Compound & Space group & System & Functional & Remark & Result \\
\hline
ordered ReS₁.₅Se₀.₅ & - & two-dimensional crystal, on the lattice of W2S3Se & DFT-PBEsol & doubtful: the cells may differ in a second way, such as a distortion that only some of them made, so their differences needn't come from the stated change & density of states within about 0.2 eV of the Fermi level 0.374 states/eV per atom \\
WVC$_2$ & Pmm2, orthorhombic & - & LAK & - & density of states within about 0.2 eV of the Fermi level 0.750 states/eV per atom; mean Fermi velocity 2.842 10⁵ m/s \\